Simulation summary

reaction C2* → 2 C* on Mo(110) precovered with 10.7 O per nm², 1.12 nm² cell
functional: harmonic transition-state theory on r²SCAN+rVV10//rev-vdW-DF2
remark: the same calculation in rev-vdW-DF2 missed its lab check on clean surfaces' barriers; the layer has a lower arrangement that the search missed; the layer rearranges into a higher form than its reference, and a lower one may exist
log10 of the backward rate constant in s⁻¹ (300 °C, per site at unit coverages): -8.2

the reaction cyclo[CH(SiI3)CHCHCHCH]* → cyclo[CH(SiI2)CHCHCHCH]* + I* on Si-terminated tetragonal MoSi2(112)
functional: harmonic transition-state theory on RPBE//rev-vdW-DF2
remark: the surface itself rearranges; the barrier may be too low, as DFT didn't follow the whole path
log10 of the backward rate constant in s⁻¹ (300 °C, per site at unit coverages): 1.0